a-InGaZnO₄ terminated by OH at an areal density of 6.9 nm⁻², band of the O-H stretch of hydrogen-bonded OH bonded to Ga (one mode per cell) at the reacting site after the step O-SnMe3* + H2O → O-SnMe2(OH)* + CH4 (earlier: SnMe4 binds at O-H and loses Me as CH4), 1.2 nm² surface cell by GGA-PBEsol (remark: not checked against measurements; one small patch, and a learned potential made the glass; another conformer than in r2SCAN+rVV10; the product may have lower forms; rough, from few k-points) -> integrated IR absorption intensity per cell, summed over both in-plane polarisations 1400 km/mol
H interstitial in amorphous In-Ga-Zn-O (In:Ga:Zn = 1:4:1), E_F at CBM, ½H₂ as reference state, 174-atom structure no. 2 by HISS (remark: a learned potential made the glass; not checked against measurements) -> E_f at the most stable site (q = +1) -0.31 eV
gaseous Ir(hfac)(C2H4)2, name: bis(ethylene)(hexafluoroacetylacetonato)iridium by G0W0@ωB97X-D3(BJ)//ωB97X-D3(BJ) (remark: not checked against measurements) -> negative of the energy of occupied level 31 relative to vacuum, counted from the highest, degenerate levels grouped 20.6 eV, negative of the energy of occupied level 32 relative to vacuum, counted from the highest, degenerate levels grouped 21.2 eV, negative of the energy of occupied level 33 relative to vacuum, counted from the highest, degenerate levels grouped 22.2 eV, negative of the energy of occupied level 34 relative to vacuum, counted from the highest, degenerate levels grouped 23.9 eV, negative of the energy of occupied level 35 relative to vacuum, counted from the highest, degenerate levels grouped 24.4 eV, negative of the energy of occupied level 36 relative to vacuum, counted from the highest, degenerate levels grouped 24.8 eV
aqueous oxidation of the Si-H bond of Si(OH)-H on an edge of a ten-atom cage cut from silicon and capped with H, as on a (100) face (a cluster model of silicon) by peracetic acid with HF, stepwise oxidation mechanism, with 3 additional explicit waters, etchant as a preformed complex at 1 M by r²SCAN-D4/SMD//B3LYP-D4 (remark: this method missed its lab check; the change with temperature is unreliable) -> lg(k/s⁻¹) per bond from Eyring theory at 80 °C and c(preassociated etchant) = 1 mol/L 3.0
α-cristobalite SiO₂(101) surface with 4.9 single silanol groups per nm², band of the torsion of OH bonded to Hf (the higher in wavenumber of 2 such; one mode per cell) at the reacting site after the step O-Hf(C5H5)(NMe2)(OH)* + H2O → O-Hf(C5H5)(OH)2* + HNMe2 (earlier: HfCp(NMe2)3 binds at O-H and loses NMe2 as HNMe2, then H2O replaces the grafted group's NMe2 with OH, releasing HNMe2), 1.6 nm² surface cell by rev-vdW-DF2 (remark: such values missed their lab check in r2SCAN+rVV10; the product may have lower forms; less sure, as it couples to atoms that were held) -> harmonic vibrational frequency 522 cm^-1
second transition state in the aqueous cleavage of the Si-Si bond of SiH3-SiH3 (a cluster model of silicon) by NH2O⁻, 3 further explicit waters, etchant at 1 mol/L, associative path; at this point: Si-O forms and Si-Si breaks by B3LYP-D4/C-PCM (remark: the vibrations don't confirm a saddle) -> length of the Si–Si bond to the leaving group 3.688 Å, magnitude of the imaginary vibrational frequency 28 cm^-1, Si-O distance (forming bond) 3.837 Å, forming bond–leaving group bond angle 54 degrees
In₂O₃:Ta (Ia-3, [Ta] = 4.8×10²⁰ cm⁻³, 1.56% of In sites), neutral dopants periodically arranged on sites of symmetry 2 with 6-fold oxygen coordination, undoped lattice constants from r2SCAN, SOC omitted by r²SCAN (remark: not checked against measurements; another form is close in energy, and other methods may prefer it) -> avg. energy of the Ta d level in the CB (vs. VBM) 4.26 eV, lower edge of the Ta d level in the conduction band relative to the VBM 3.89 eV, top of the Ta d states in the conduction band, measured from the valence band maximum 4.98 eV, occupancy of the Ta d level in the conduction band 0.0 %, fraction of the conduction-band Ta d level localized on Ta 46 %
single-layer MoS₂ nanosheet, one impact of a neutral 50 eV Ar atom, incidence angle 55° from the surface normal, impact parameters 1.18 and 1.53 Å to two top-layer S atoms, slab at 0 K by r²SCAN molecular dynamics (remark: one trajectory, not a mean) -> largest depth attained by Ar along the inward normal from the uppermost host atom (negative above it) -1.11 Å, minimum projectile–Mo separation during the impact 2.74 Å, minimum projectile–S separation during the impact 1.62 Å, peak recoil kinetic energy of any single S atom in the slab 7.12 eV, peak recoil kinetic energy of any single Mo atom in the slab 2.60 eV
the aqueous cleavage of the Si-C bond of Si(OH)-CH2 at a corner of the cage Si4(CH2)6, whose other corners bear H (a cluster model of SiC) by water, 3 further explicit waters, in pure water, dissociative path by ωB97M-V/SMD//B3LYP-D4 (remark: this method missed its lab check; no saddle was found, so a constrained structure stands in for it) -> E_elec of the Si–O bond-forming transition state TS2 relative to the sum of the isolated reactant energies 66.6 kJ mol⁻¹
the reaction Ru(Me-amd)2(CO)2* → Ru(CH3NC(CH3)NCH2)(Me-amd)(CO)2* + H* on Al-terminated RuAl(100) precovered with 1.9 Me-amd per nm², 1.61 nm² cell, Me-amd: N,N'-dimethylacetamidinate by harmonic transition-state theory on r²SCAN+rVV10//rev-vdW-DF2 (remark: the same calculation in rev-vdW-DF2 missed its lab check on clean surfaces' barriers; may be too fast, as any rise to the separated fragments isn't counted) -> log10(k_1/s⁻¹), forward step, T = 200 °C 0.5, log10(k_1/s⁻¹), forward step, T = 300 °C 2.7, log10(k_1/s⁻¹), forward step, T = 400 °C 4.3
interstitial Si near the interface of Si4O5N2 on Si(001), 4.4 Å into the amorphous Si4O5N2 from interface 1, bonded to 1 N + 1 O at charge +2, bonded to 1 H + 1 N + 1 O + 1 Si at charge 0 by r²SCAN (remark: one site in one model; shallow levels aren't counted; the defect moves or rebonds away from this site) -> stable charge q for E_V ≤ E_F ≤ E_C of Si 0.00 e
amorphous multicomponent oxide with In, Ga and Zn cations in a mole ratio of 2:1:1, O atom (bonded to 2 In and 1 Ga; 3.34 Å from the defect) at an O vacancy (charge +2; the missing O was bonded to 1 In and 2 Ga; nearest metals Ga at 1.7 Å, Ga at 2.2 Å, In at 2.3 Å, Zn at 3.1 Å and In at 3.3 Å) by r²SCAN (remark: such values missed their lab check; a learned potential made the glass; includes a lasting rearrangement of the glass) -> ¹⁷O quadrupole coupling constant (C_Q) 5.35 MHz, EFG asymmetry parameter η 0.32
interfacial N dangling bond backed by three Ga, with F added, in Al₂O₃/GaN(0001), 1.3 Å inside GaN from interface 2, Al₂O₃/GaN on the (0001̄) N face by HSE (remark: one site in one model; the site was built around H, so may be tight; a lower structure may be missing; not checked against measurements) -> E_bind of F (isolated-atom reference, positive = stable against loss of the atom), same charge 0 with and without the atom 2.33 eV, E_bind(F) (relative to the isolated atom, ε_F at the VBM of GaN, positive if exothermic) 2.33 eV
tungsten monocarbide (WC) [#187], Hf diffusion by exchange with a vacancy, W-site species + V_W pair, chemical-potential range cut off by elemental precipitation or spontaneous vacancies, stability against other compounds not imposed by PBEsol on r²SCAN geometries (remark: the same calculation in r2SCAN missed its lab check; may not be converged with the cell's size; diffusion in real samples may be far faster) -> activation energy of diffusion with equilibrium vacancies, W-rich 10.20 eV, activation energy of diffusion with equilibrium vacancies, C-rich 9.71 eV
thermal ALD of Ir on Ir(211) using Ir(C₂H₄)₂(acac) and Si₂H₆, doses: 10 Pa for 2 s then 100 Pa for 10 s, with 5 s purges, acac: acetylacetonate by a mean-field microkinetic model on RPBE//rev-vdW-DF2 (worse than guessing on published processes) (remark: this model missed its lab check; every site acts as a step edge in the model; the model has no sink for the precursor's carbon, so any that stays limits growth; no growth of Ir, with solid Ir3Si4 favoured; that may be false, as this functional puts deposition too far uphill) -> net growth per cycle (GPC) of Ir at 100 °C 0.015 atoms/nm², net growth per cycle (GPC) of Ir at 200 °C 0.011 atoms/nm², net growth per cycle (GPC) of Ir at 300 °C 0.011 atoms/nm², net growth per cycle (GPC) of Ir at 400 °C 0.012 atoms/nm²
CHCN_ad → CH_ad + CN_ad on NiSi(010) (Ni/Si-term., b < a < c) by optB88-vdW//rev-vdW-DF2 (remark: not checked against measurements) -> reaction energy at infinite separation of the adsorbed species -0.19 eV
acid dissociation [Ce(C₆H₅O₇)(H₂O)₅]⁺ ⇌ [Ce(C₆H₅O₇)(OH)(H₂O)₄] + H⁺ in water, ligand, in any protonation state: citrate by ωB97M-V/SMD//B3LYP-D4 with no outer waters and a literature proton hydration energy (remark: this method missed its lab check; the method's mean absolute error on like measurements is 4.1 log units) -> ionisation constant pKa at 25 °C 1.2, ΔG° of reaction at 25 °C 7.1 kJ mol⁻¹
reaction Sc(N(CH3)2)3* → Sc(CH3NCH2)(N(CH3)2)2* + H* on Al/Sc-terminated Al3Sc(111) precovered with 5.4 C2H5 per nm², supercell area of 2.03 nm² by harmonic transition-state theory on RPBE//rev-vdW-DF2 (remark: the barrier may be too high, as the path starts above the reactants' lowest state; may be too fast, as any rise to the separated fragments isn't counted; the reactant is unbound in this method, so this means little) -> log10(k_1/s⁻¹), forward step, T = 200 °C -6.5, log10(k_1/s⁻¹), forward step, T = 300 °C -3.2, log10(k_1/s⁻¹), forward step, T = 400 °C -0.9
NH₂O⁻-mediated Ge–Si bond scission in the SiGe model cluster GeH(SiH₃)₂-SiH₃ in water, adduct-free direct pathway, 1 M etchant, 3 added explicit waters by ωB97M-V/C-PCM//B3LYP-D4 (remark: this method missed its lab check) -> relative Gibbs energy of the pre-reactive complex (25 °C, separated reactants as zero) 31.0 kJ mol⁻¹, ΔG(INT) relative to isolated reactants (bond cleaved, new group on central atom, T = 25 °C) 108.4 kJ mol⁻¹, Gibbs free energy of TS2 (Ge–O bond formation with H transfer) relative to the separated reactants at 25 °C 124.1 kJ mol⁻¹, G(product complex) − G(separated reactants) at 25 °C 37.1 kJ mol⁻¹
tantalum(IV) carbide (TaC) [#225], Pd diffusion by exchange with a vacancy, C-site species + V_C pair, chemical-potential range cut off by elemental precipitation or spontaneous vacancies, stability against other compounds not imposed by PBEsol on r²SCAN geometries (remark: the same calculation in r2SCAN missed its lab check; diffusion in real samples may be far faster) -> activation energy of diffusion with equilibrium vacancies, Ta-rich 3.08 eV, activation energy of diffusion with equilibrium vacancies, C-rich 3.51 eV
interstitial H near the interface of SiO2 on Si(001) under 1.5% biaxial tension, 1.2 Å into the amorphous SiO2 from interface 1, bonded to 1 Si at charge +1, bonded to 1 H at charge -1 by HISS (remark: one site in one model; shallow levels aren't counted; includes a wider rearrangement of the stack) -> stable charge q for E_V ≤ E_F ≤ E_C of Si 1 e
Cu_Ti defect 1.1 Å beneath the Si/Ti-terminated (0001) surface of Ti₅Si₃ by BEEF-vdW on rescaled rev-vdW-DF2 geometries (remark: the same calculation in rev-vdW-DF2 missed its lab check on pure metals) -> E_sub (Cu replacing Ti, solid Cu and Ti as references) 1.78 eV, segregation energy relative to the equivalent site 3.8 Å below the surface (negative if this site is favored) 0.33 eV
gas-phase protolysis W((CH3)3CN)2(N(CH3)2)2 + CH3OH → W((CH3)3CN)2(N(CH3)2)(CH3O) + HN(CH3)2 by ωB97X-D3(BJ) -> ΔS‡ (298 K, 1 bar, singlet path, vs. separated reactants) -192.2 J/(mol K), ΔE_ZPE (singlet TS minus separated reactants) -0.2 kJ mol⁻¹
amorphous In-Ga-Zn oxide (In:Ga:Zn = 1:2:1), O atom (neighbours Ga at 1.85 Å (which has 4 O), In at 2.10 Å (6 O), In at 2.11 Å (6 O)), defect-free, quenched sample 6, 1 eV broadening, energy scale calibrated to ZnO's measured peak by LAK with a full core hole on r²SCAN geometries (remark: not checked against measurements; a learned potential made the glass) -> absolute height of the 1st of 2 peaks in the oxygen K-edge absorption spectrum 1.05 Mb, σ_abs at O K-edge peak 2 of 2 0.70 Mb
shorted metal-ferroelectric-metal structure of Pca2_1 HfO₂(001) with Pt(110) as top and bottom electrodes, 8 cation planes thick, fcc Pt strained to fit the film, abrupt single-domain model, polarization counted from cubic fluorite, polarized from bottom to top, with one O moved from the film's outermost layer into the electrode at the bottom interface, one per 79 Å², neutral cell, planes counted from the interface that the polarization points away from by r²SCAN+rVV10 (remark: not checked against measurements; the electrode is strained by up to 6.2%; an electrode reconstructed; the defect may be spread over several sites) -> layer-resolved density of states at E_F for cation layer 7 0.0032 per eV per cation, layer-resolved density of states at E_F for cation layer 8 0.043 per eV per cation
MoP [P-6m2], free-standing 3.02 nm thick (0001) film, 19 atomic layers, both faces Mo-terminated, with 5.5 H atoms/nm² adsorbed in an ordered layer on the top face, 300 K, current along [11-20], by projection on atomic spheres by r²SCAN -> fraction of the ballistic conductance carried by layer 12 from the top (P) 0.5 %, fraction of the ballistic conductance carried by layer 13 from the top (Mo) 8.1 %, fraction of the ballistic conductance carried by layer 14 from the top (P) 0.6 %, fraction of the ballistic conductance carried by layer 15 from the top (Mo) 8.8 %, fraction of the ballistic conductance carried by layer 16 from the top (P) 0.5 %, fraction of the ballistic conductance carried by layer 17 from the top (Mo) 11.9 %
OSG (SiCOH) with a Si-CH₂-Si to Si-O-Si ratio of 1:3 (Si₃₂C₁₆O₄₈H₃₂ cell), reaction Si-C + CH3OH → Si-OCH3 + H-C of one molecule with one Si-C bond, one bond chosen for product stability, 1.84 Å long, coordination 3 O + 1 C at the attacked Si and 2 H + 2 Si at the leaving C, angles to the bond at that C 106°, 111°, 117° by r²SCAN+rVV10 (remark: the glass is a bond-switching model) -> computed band gap E_g at Γ of the pristine host (no molecule present) 5.43 eV, computed cell bandgap at the Γ point with the molecule adjacent, prior to reaction 5.04 eV, computed supercell bandgap at the Γ point in the transition state 4.94 eV, computed E_g (supercell, Γ, product state) 5.29 eV
GaN [P63mc], As on N's site at the perfect basal screw dislocation, Burgers vector 1/3⟨11-20⟩, line along ⟨11-20⟩, core structure: shuffle set, in the middle of a six-membered ring, one defect per 12.7 Å of line by r²SCAN -> nearest-neighbor distance of As in bulk, q = 0 2.25 Å, Löwdin partial charge of As in the bulk for the 0 charge state -0.20 e, ΔV_rel (bulk, q = 0) 17.2 Å3
single free-standing layer of hexagonal BN, recoil ejection of N from the surface, PKA: outermost N, 3 N-B bonds to the surface, polar angle 25° from the outward normal, random unblocked azimuth, 4.06 nm² cell, 0 K by r²SCAN -> average N-B bond length to the surface before the kick 1.44 Å, q_Bader of the kicked N (before the kick) -2.22 e, average Bader charge on the bonded B neighbours prior to recoil 2.22 e
C [Fd-3m], Al on C's site next to Be on C's site, charge +1, spin 1, about C3v symmetry by HSE -> total net spin on aluminum atoms 0.09 electrons, total net spin on beryllium atoms 0.02 electrons, total net spin on carbon atoms 1.89 electrons
indium zinc oxide (amorphous, 5 In per 1 Zn), In atom (bonded to 4 O and 1 H; to 5 O without the defect; 2.27 Å from the defect) at an O vacancy holding one H (charge +1; as H on metal; the missing O was bonded to 2 In and 2 Zn; nearest metals Zn at 1.9 Å, In at 2.2 Å, In at 2.3 Å, Zn at 2.7 Å and In at 3.8 Å) by HSE06 on r²SCAN geometries (remark: such values missed their lab check, which had only other elements; a learned potential made the glass) -> ¹¹⁵In NMR quadrupolar coupling parameter C_Q 157 MHz
C substituting for Si at the coincidence interface of C54 TiSi2(001) with two sheets of graphene, one solute atom per 0.59 nm², matched at 1:4 surface cells, rotated by 0.1°, graphene strained by -2.8% and -3.4%, with a the shortest axis and c the longest by r²SCAN+rVV10 (remark: not checked against measurements; an idealized interface, with no sites tried inside the graphene; the fracture surfaces are metastable) -> free-surface segregation energy from its most stable form, off the lattice sites beside an empty Si site, in bulk TiSi2 (negative if bound) (solute on the TiSi2 fracture surface) -2.81 eV